Calculated properties

compound & symmetry & functional & result \\
\hline
KIn6 & Pm-3m & N12 & D(E) averaged from about 0.2 eV below to about 0.2 eV above EF 0.434 states/eV per atom; C11 45.41 GPa; C12 3.74 GPa; C44 -2.44 GPa \\
Co3Pd2Fe3 & P3m1 & DFT (r2SCAN) & D(E) averaged from about 0.2 eV below to about 0.2 eV above EF 0.895 states/eV per atom; spin polarization near EF -70.53 %; largest local spin magnetic moment μ_spin 2.935 Bohr magnetons \\
La2Pd2Sn & P4/mbm & PBEsol+SOC & D(E) averaged from about 0.2 eV below to about 0.2 eV above EF 0.602 states/eV per atom \\
Mo3SiC & Cmcm & optB88-vdW & D(E) averaged from about 0.2 eV below to about 0.2 eV above EF 0.687 states/eV per atom \\